Calculated properties

tetragonal Cu3GeTe4 [I-42m] / PET-OMat-S (machine-learned potential) / energy of formation -0.12 eV per atom
monoclinic BaSbO3 [C2/m] / r²SCAN / energy of formation -2.27 eV per atom
monoclinic B4N2PAs [Cm] / PET-OMat-S (machine-learned potential) / energy of formation -0.13 eV per atom
monoclinic C4H6Se [C2/c] / rVV10 / energy of formation 0.05 eV per atom
monoclinic Sn4Zr4CN [C2/m] / PET-OMat-S (machine-learned potential) / energy of formation 0.29 eV per atom
cubic Pb2ScNbO6 [Fm-3m] / r²SCAN / energy of formation -2.54 eV per atom
trigonal Hf2Co3Si4 [P-3m1] / PET-OMat-S (machine-learned potential) / energy of formation -0.38 eV per atom
tetragonal LaCoAs [I41md] / MACE-MPA-0 (machine-learned potential) / energy of formation -0.89 eV per atom
FeIr4Si2 [R-3m] / DFT-LDA / energy of formation -0.37 eV per atom
Ag10Au2In3Ga [Pmmm] / r²SCAN / energy of formation -0.05 eV per atom
Ba5Se4Te [I4/m] / GGA-PBEsol / energy of formation -2.00 eV per atom
trigonal CsLiHg4Bi2 [P3m1] / optPBE-vdW (remark: doubtful: it includes the strain energy of another functional's geometry) / energy of formation -0.15 eV per atom
rhombohedral MgAlGaHfO6 [R3] / BLYP (remark: doubtful: it includes the strain energy of another functional's geometry) / energy of formation -2.94 eV per atom
triclinic Ba4Si2N4Br2ICl [P1] / DFT-LDA (remark: doubtful: it includes the strain energy of another functional's geometry) / energy of formation -1.66 eV per atom
cubic MoMnFeGa [P-43m] / r²SCAN (remark: doubtful: a missing or small moment may come from starting with too little spin, or none) / energy of formation 0.09 eV per atom
In2NbBr6 [C2/m] / MS-B86bl (remark: doubtful: it includes the strain energy of another functional's geometry) / energy of formation -0.69 eV per atom
orthorhombic WCrNi6 [Pmm2] / PET-OMat-S (machine-learned potential) / energy of formation -0.06 eV per atom
YTeF [P4/nmm] / HSE (remark: doubtful: it includes the strain energy of another functional's geometry) / energy of formation -2.76 eV per atom
monoclinic Nb2Mo2Cr6CoNi [P2/m] / r2SCAN+rVV10 / energy of formation 0.15 eV per atom
trigonal Ti3Re8Al [P3m1] / GGA-PBEsol / energy of formation -0.14 eV per atom
trigonal InGa3PSb3 [P3m1] / r2SCAN-L / energy of formation -0.18 eV per atom
ZrSe2 [P4/nmm] / MS-B86bl (remark: doubtful: it includes the strain energy of another functional's geometry) / energy of formation -1.04 eV per atom
monoclinic Rb2CdGeSe4 [C2] / HSE / energy of formation -0.85 eV per atom
trigonal MgBeCd2Te4 [P3m1] / PET-MAD-S 1.6 (machine-learned potential) / energy of formation -0.62 eV per atom